With DD-PBE0 on HSE06 geometries, we obtain for As replacing Hf in monoclinic hafnium(IV) oxide (charge -2, spin 1/2, about C1 symmetry, nucleus: O with 3 Hf at 2.04 to 2.14 Å, 2.86 Å from the atom with the most spin) (remark: this charge is never the stable one) an isotropic ¹⁷O hyperfine coupling a of -13.5 MHz, an axial ¹⁷O hyperfine coupling b (A∥ = a + 2b) of -1.42 MHz, a quadrupole coupling eQVzz/h of ¹⁷O of 0.88 MHz and a net spin on the atom (in its Voronoi cell) of 0.016 electrons.

With PBEsol on HSE06 geometries, we obtain for Si replacing Hf in monoclinic hafnium zirconate (HfZrO4) (space group Pc, no. 7) (polar orthorhombic phase, Hf and Zr in alternate (001) planes, charge -1, spin 1/2, about C1 symmetry, nucleus: O with 2 Zr at 2.06 to 2.14 Å and 1 Hf at 2.09 Å, 2.8 Å from the atom with the most spin) an isotropic ¹⁷O hyperfine coupling a of -22.0 MHz, an axial ¹⁷O hyperfine coupling b (A∥ = a + 2b) of -3.18 MHz, a quadrupole coupling eQVzz/h of ¹⁷O of 1.21 MHz and a net spin on the atom (in its Voronoi cell) of 0.040 electrons.

With PBEsol on HSE06 geometries, we obtain for Fe replacing Si in alpha-quartz silicon(IV) oxide (charge 0, spin 2, about C2 symmetry, nucleus: O with 2 Si at 1.61 Å, 3.97 Å from the atom with the most spin, mean of 2 alike) an isotropic ¹⁷O hyperfine coupling a of -0.77 MHz, an axial ¹⁷O hyperfine coupling b (A∥ = a + 2b) of -0.31 MHz, a quadrupole coupling eQVzz/h of ¹⁷O of -5.07 MHz and a net spin on the atom (in its Voronoi cell) of 0.004 electrons.

With r2SCAN on HSE06 geometries, we obtain for N replacing O in bixbyite diindium trioxide (charge +3, spin 1, about C1 symmetry, nucleus: O with 4 In at 2.15 to 2.25 Å, 2.86 Å from the atom with the most spin) (remark: in a test radical the isotropic part was over 25% off the all-electron value) an isotropic ¹⁷O hyperfine coupling a of -4.23 MHz and an axial ¹⁷O hyperfine coupling b (A∥ = a + 2b) of -2.51 MHz.

Calculations on Ga replacing Al in corundum (aluminum(III) oxide) (charge +1, spin 1/2, about C1 symmetry, nucleus: O with 3 Al at 1.85 to 2.03 Å, with the most spin) with r2SCAN on HSE06 geometries (remark: in a test radical the isotropic part was over 25% off the all-electron value) yield an isotropic ¹⁷O hyperfine coupling a of -71.0 MHz and an axial ¹⁷O hyperfine coupling b (A∥ = a + 2b) of -80.4 MHz.

With r2SCAN on HSE06 geometries, we obtain for Au replacing Ga in monoclinic indium gallium zinc oxide (InGaZnO4) (space group P2/m, no. 10) (Ga and Zn ordered in rows, charge +1, spin 1/2, about Cs symmetry, nucleus: O with 1 Au at 1.98 Å and 3 In at 2.22 to 2.39 Å, 3.1 Å from the atom with the most spin) (remark: in a test radical the isotropic part was over 25% off the all-electron value) an isotropic ¹⁷O hyperfine coupling a of -3.01 MHz and an axial ¹⁷O hyperfine coupling b (A∥ = a + 2b) of -4.11 MHz.

With PBEsol on HSE06 geometries, we obtain for Fe replacing Zr in monoclinic zirconium(IV) oxide (charge -1, spin 5/2, about C1 symmetry, nucleus: O with 3 Zr at 2.13 to 2.24 Å and 1 Fe at 2.17 Å, 2.17 Å from the atom with the most spin) an isotropic ¹⁷O hyperfine coupling a of -8.12 MHz, an axial ¹⁷O hyperfine coupling b (A∥ = a + 2b) of -2.73 MHz, a quadrupole coupling eQVzz/h of ¹⁷O of -1.13 MHz and a net spin on the atom (in its Voronoi cell) of 0.098 electrons.

Calculations on Se on O's site in wurtzite ZnO (space group P63mc) (charge +1, spin 1/2, about C1 symmetry, nucleus: O with 4 Zn at 1.93 to 2.02 Å, 3.21 Å from the atom with the most spin) with PBEsol on HSE06 geometries yield an isotropic ¹⁷O hyperfine coupling a of -6.54 MHz, an axial ¹⁷O hyperfine coupling b (A∥ = a + 2b) of -10.3 MHz, a quadrupole coupling eQVzz/h of ¹⁷O of -1.09 MHz and a net spin on the atom (in its Voronoi cell) of 0.065 electrons.

Calculations on N on O's site in alpha-quartz GeO2 (space group P3121) (charge +1, spin 1, about C1 symmetry, nucleus: O with 2 Ge at 1.72 to 1.77 Å, 2.79 Å from the atom with the most spin) with PBEsol on HSE06 geometries (remark: a lower, rearranged state exists) yield an isotropic ¹⁷O hyperfine coupling a of -1.71 MHz, an axial ¹⁷O hyperfine coupling b (A∥ = a + 2b) of -6.08 MHz, a quadrupole coupling eQVzz/h of ¹⁷O of -7.03 MHz and a net spin on the atom (in its Voronoi cell) of 0.073 electrons.

Calculations on C replacing O in β-gallium sesquioxide (charge +3, spin 1/2, on the O site with 3 Ga at a mean 1.91 Å, about C1 symmetry, nucleus: O with 1 C at 1.40 Å and 2 Ga at 1.95 to 2.04 Å, 1.4 Å from the atom with the most spin) with HSE06 hybrid DFT (remark: this charge is never the stable one) yield an isotropic ¹⁷O hyperfine coupling a of -24.1 MHz, an axial ¹⁷O hyperfine coupling b (A∥ = a + 2b) of -17.1 MHz, a quadrupole coupling eQVzz/h of ¹⁷O of 8.33 MHz, a field-gradient asymmetry η of 0.74, a net spin on the atom (in its Voronoi cell) of 0.095 electrons and a net s spin on the atom (in its PAW sphere) of 0.003 electrons.

Calculations on a vacant O site in tetragonal hafnium(IV) silicate (HfSiO4) (space group I41/amd, no. 141) (charge +1, spin 1/2, about Cs symmetry, nucleus: O with 1 Si at 1.61 Å and 2 Hf at 2.22 to 2.23 Å, 1.61 Å from the atom with the most spin) with r2SCAN on HSE06 geometries (remark: this charge is never the stable one; in a test radical the isotropic part was over 25% off the all-electron value) yield an isotropic ¹⁷O hyperfine coupling a of -56.4 MHz and an axial ¹⁷O hyperfine coupling b (A∥ = a + 2b) of -13.8 MHz.

With DD-PBE0 on HSE06 geometries, we obtain for the vacancy-vacancy pair (Va_O–Va_O) in hexagonal lanthanum sesquioxide (charge -3, spin 3/2, on the O site with 4 La at a mean 2.39 Å and the O site with 4 La at a mean 2.39 Å, about C2h symmetry, nucleus: O with 4 La at 2.35 to 2.45 Å, 4.59 Å from the atom with the most spin, mean of 2 alike) (remark: the ground state is unsure) an isotropic ¹⁷O hyperfine coupling a of -0.73 MHz, an axial ¹⁷O hyperfine coupling b (A∥ = a + 2b) of -0.85 MHz and a net spin on the atom (in its Voronoi cell) of 0.041 electrons.